First-principles data

## Cu(111) (clean surface), reaction [C6H6N]* + HfCp2Cl2 → Cl* + [C6H6N]Hf(C5H5)2Cl (HfCp2Cl2 = dichlorobis(cyclopentadienyl)hafnium) at a full inhibitor layer of aniline (bound by aniline → C6H6N* + ½ H2; 5.4 per nm²), less one molecule per cell,, 1.48 nm² of surface per supercell
r2SCAN+rVV10 results
remark: a surface atom is drawn up, over an unknown barrier; an inhibitor lifts off the surface, over an unknown barrier; an unconfirmed saddle
QTAIM charge of the reacting Cu atom at the transition state: 0.63 e
QTAIM charge of the reacting N atom at the transition state: -1.26 e
QTAIM charge of the reacting Hf atom at the transition state: 2.26 e
QTAIM charge of the reacting Cl atom at the transition state: -0.67 e

## Cu native-oxide surrogate, Cu2O(100) with 5.6 bridging OH per square nanometer, reaction Hf(NMe2)4 → Hf(NMe2)3* + NMe2* (Hf(NMe2)4 = tetrakis(dimethylamido)hafnium) at a full inhibitor layer of ethanol (bound by EtOH + OH* → C2H5O* + H2O; 5.6 per nm²), less one molecule per cell,, 1.43 nm² of surface per supercell
r2SCAN+rVV10 results
remark: an unconfirmed saddle
QTAIM charge of the reacting Cu atom at the transition state: 0.68 e
QTAIM charge of the reacting O atom at the transition state: -1.26 e
QTAIM charge of the reacting Hf atom at the transition state: 2.46 e
QTAIM charge of the reacting N atom at the transition state: -1.22 e